Computed values

Task: estimate the DFT (r2SCAN) result for ordered Sr0.125Ca0.875 (P-6m2) (remark: doubtful).
Answer: density of states N(E) averaged over approximately E_F ± 0.4 eV 1.204 states/eV per atom

Task: estimate the DFT (r2SCAN) result for ordered SrBiO2Br0.5Cl0.5 (Amm2) (remark: doubtful: it includes the strain energy of another functional's geometry).
Answer: mixing energy relative to SrBiO2Br and SrBiO2Cl in the Cmcm structure 2.280 meV/atom

Q: What does DFT-PBE give for a (001)-oriented surface of fcc Au (12.5 Å thick film)?
A: The mean nearest-neighbour distance is 2.924 angstrom, the slab thickness between the outermost nuclei is 10.32 angstrom and the separation of the closest pair of atoms is 2.918 angstrom.

Task: estimate the revPBE result for N substituting for C (next to 3 Nb and 3 Ta) in HfTa2Nb2C5 (Cm) (1 in 15).
Answer: density of states N(E) averaged over approximately E_F ± 0.4 eV 0.301 states/eV per atom